Ga2SeS (space group No. 186) by GLLB-SC (remark: doubtful) -> electron effective mass 0.50 m₀
Cu2PtAg (space group No. 13), 2 + 2 superlattice by PET-OMat-S (machine-learned potential) -> V/N 14.5 Å³ per atom
Zr2Mn2Co2SnPb (space group Pmn21), 2 + 2 superlattice by r²SCAN+rVV10 (remark: doubtful: the cells may be in different spin or electronic states, so their differences needn't come from the stated change) -> V/N 16.7 Å³ per atom
Al4Co6NiFe (space group No. 47), 1 + 1 superlattice by PBEsol -> electronic density of states near the Fermi level (within about 0.4 eV) 0.689 states/eV per atom, spin polarization around the Fermi energy -31.28 %, largest single-site spin moment (m_max) 2.700 μ_B
SrNa2S2 (space group No. 164) by PBEsol -> electron effective mass 0.27 m₀
CuSiAsS (space group No. 160) by SCAN+rVV10 (remark: doubtful: it includes the strain energy of another functional's geometry) -> heat of formation -0.36 eV atom⁻¹
SnZnS2, sheet, two layers, turned 180°, S over S by HSE06 -> theoretical VBM–CBM gap 0.00 eV
Gd2Ni2SnGe (space group P-6m2), 1 + 1 superlattice by SCAN+rVV10 (remark: doubtful: it includes the strain energy of another functional's geometry) -> heat of formation -0.67 eV atom⁻¹